HISS predicts that missing O atom near the interface of amorphous La2O3 with amorphous SiO2 (1.8 Å deep in a-La2O3, measured from interface 1) (remark: one site in one model; a metastable level in HSE06; the glass itself may hold the carrier; a nearby site is lower; a lower state of another sort isn't counted; the same calculation in HSE06 missed its lab check) has an E(+1/0) − EV, with EV of amorphous La2O3 of 4.72 eV.